Ti2BN (Cmcm), (100) surface, 7.8 Å film / DFT-PBEsol / surface energy 3.20 J m⁻²
monoclinic AgLaCaTe3(010) slab (P21/m, #11), t_film = 6.5 Å / DFT-r2SCAN / surface energy 0.71 J m⁻²
rhombohedral WTa3(0001) slab (R-3m, #166), t_film = 3.8 Å / PET-MAD-S 1.6 (machine-learned potential) / surface energy 3.03 J m⁻²
rhombohedral AlHf2N(11-20) slab (R-3m, #166), t_film = 9.5 Å / DFT-r2SCAN / surface energy 2.01 J m⁻²
Ti2Fe (I4/mmm), (110) surface, 8.3 Å film / CHGNet 0.3.0 (machine-learned potential) / surface energy 1.41 J m⁻²
cubic Ga2Mg6N(111) slab (Fm-3m, #225), t_film = 14.9 Å / rev-vdW-DF2 (remark: doubtful: it includes the strain energy of another functional's geometry) / surface energy 0.74 J m⁻²
tetragonal CuMnZr2(110) slab (P4/mmm, #123), t_film = 6.8 Å / DFT-PBEsol / surface energy 1.92 J m⁻²
tetragonal Cu3PdPt2(110) slab (P4/mmm, #123), t_film = 5.8 Å / EAM (force field) / surface energy 2.17 J m⁻²
orthorhombic CoVGe(100) slab (Pnma, #62), t_film = 14.9 Å / DFT-HSE06 (remark: doubtful: it includes the strain energy of another functional's geometry) / surface energy 2.08 J m⁻²
Ca5RhPd4 (P4/mmm), (110) surface, 9.9 Å film / DFT-HSE06 (remark: doubtful: it includes the strain energy of another functional's geometry) / surface energy 0.79 J m⁻²
CaZrP (P4/nmm), (100) surface, 10.3 Å film / PET-OMAD-S (machine-learned potential) / surface energy 1.16 J m⁻²
monoclinic AuCsSe3(110) slab (C2/c, #15), t_film = 11.0 Å / DFT-PBEsol / surface energy 0.18 J m⁻²
trigonal CoAs2O6(10-11) slab (P-31m, #162), t_film = 6.1 Å / DFT-PBEsol (remark: not the ground state) / surface energy 0.92 J m⁻²
trigonal Y2Mg4Ca3(0001) slab (P-3m1, #164), t_film = 10.2 Å / PET-OMAD-S (machine-learned potential) / surface energy 0.44 J m⁻²
monoclinic Ga3NPSb(010) slab (Cm, #8), t_film = 5.6 Å / MACE-MPA-0 (machine-learned potential) / surface energy 0.48 J m⁻²
NaCl-type InSe(001) slab, t_film = 8.7 Å / HSE12s (remark: doubtful: it includes the strain energy of another functional's geometry) / surface energy 0.23 J m⁻²
rhombohedral SnPd4Sc2Mg(11-20) slab (R-3m, #166), t_film = 6.8 Å / DFT-PBEsol / surface energy 1.31 J m⁻²
FeNb2O6 (C2/m), (001) surface, 11.9 Å film / PET-OMat-S (machine-learned potential) / surface energy 0.76 J m⁻²
monoclinic VSrO3(010) slab (P21/m, #11), t_film = 7.9 Å / DFT (LDA) (remark: doubtful: it includes the strain energy of another functional's geometry) / surface energy 0.87 J m⁻²
tetragonal Cu2Ag3(110) slab (P4mm, #99), t_film = 8.1 Å / r2SCAN+D3(BJ)+SOC (remark: doubtful: it includes the strain energy of another functional's geometry) / surface energy 1.58 J m⁻²
hexagonal GaHf2N(10-10) slab (P63/mmc, #194), t_film = 11.0 Å / HSE12 (remark: doubtful: it includes the strain energy of another functional's geometry) / surface energy 2.54 J m⁻²
Y3Au2Zn3 (Cmcm), (110) surface, 8.1 Å film / DFT-HSE06 (remark: doubtful: it includes the strain energy of another functional's geometry) / surface energy 1.28 J m⁻²
SrAuAs (P-6m2), (11-20) surface, 8.8 Å film / MS-B86bl (remark: doubtful: it includes the strain energy of another functional's geometry) / surface energy 0.71 J m⁻²
orthorhombic MnInF3(100) slab (Ama2, #40), t_film = 6.1 Å / DFT-PBEsol (remark: not the ground state) / surface energy 0.18 J m⁻²